First-principles data

TASK gives interstitial O near the interface of amorphous HfO2 on amorphous In2O3 (2.3 Å into the amorphous In2O3 from interface 2, bonded to 1 In + 1 O at charge +2, bonded to 3 In at charge -2) (remark: one site in one model; the defect moves or rebonds away from this site; not converged with the cell's size; its depth differs with its charge; the same calculation in HSE06 missed its lab check) an effective correlation energy U (negative for negative-U behavior), charge state 0 of 0.68 eV and an effective correlation energy U (negative for negative-U behavior), charge state -1 of -0.08 eV. r2SCAN+rVV10 gives the etch step (*Si)2SiBr2 + Br(g) → (*Si)SiBr3 + *Si• (Br• breaking the Si-Si back bond; once the site has reacted with 1 HBr) on H-terminated Si(100)-(2×1), one H per dimer atom (1.18 nm² slab cell) (remark: the path was followed in a higher electronic state; without the halogen atom's spin-orbit coupling) a change in zero-point energy from the separated reactants to the product of 0.01 eV. HSE06 ΔSCF on r2SCAN+rVV10 geometries predicts that a C atom (bonded to N and 3 C) of intact adsorbed Ta(NtBu)(NMe2)3 on hydroxylated α-Al2O3(0001), with 15.3 bridging OH per nm² (coverage 0.73 per nm²) (remark: not checked against measurements) has a core-level C 1s binding-energy shift (relative to C bonded to N and 3 C in gaseous Ta(NtBu)(NMe2)3) of -0.95 eV. DFT (r2SCAN) predicts that interstitial Ag in Si-rich a-SiN:H (13 at.% H) (charge state q = 0, lowest-energy site per supercell, averaged over supercells) (remark: the glass is a bond-switching model; the guest binds to a flaw of the glass in some cells) has a spin moment of the whole cell (N↑ − N↓) of 1 μB. LAK on r2SCAN geometries gives chlorine-doped cubic SrTiO3 (space group Pm-3m), 4.17% O-site substitution, 2.1×10²¹ cm⁻³ (neutral dopants in a periodic supercell, undoped r2SCAN lattice parameters, without SOC) (remark: not checked against measurements; forms that distort the whole host were lower) a change in VBM energy due to doping, with the host atom cores as reference of -0.069 eV, a retained spectral weight at the valence band maximum (VBM) of 96 %, a Cl character at the top of the valence band of 3.1 %, a doping-induced conduction band edge shift (aligned at the host cores) of 0.064 eV, a retained spectral weight at the conduction band minimum (CBM) of 89 % and an atom-projected weight of Cl at the conduction band edge EC of 1.0 %. optB88-vdW//rev-vdW-DF2 gives MoCl5* + H* -> MoCl4* + HCl* on Mo/Si-terminated tetragonal MoSi2 (110) (remark: this method puts whole depositions too far uphill) a ΔE_rxn (species adsorbed separately) of 0.68 eV. HSE06 on r2SCAN geometries gives a Zn atom (bonded to 4 O; 2.77 Å from the defect) at interstitial H (charge -1; as a hydroxyl; nearest metals Zn at 2.3 Å, Zn at 2.5 Å, Zn at 2.8 Å, Zn at 3.0 Å and Zn at 3.4 Å) in gallium zinc oxide (amorphous, 1 Ga per 5 Zn) (remark: such values missed their lab check; a learned potential made the glass; metals trap two of the electrons, and in HSE06 such forms are almost never as stable as charge +1; includes a lasting rearrangement of the glass) a ⁶⁷Zn NQCC (C_Q) of 24.9 MHz. optB88-vdW//rev-vdW-DF2 gives Al(CH3)Cl2* → Al(CH3)Cl* + Cl* on the Al-terminated NiAl(100) surface (remark: the same calculation in rev-vdW-DF2 missed its lab check) a transition-state energy relative to the adsorbed reactant of 0.24 eV and a transition-state energy referenced to the vapor-phase reactant of -2.40 eV.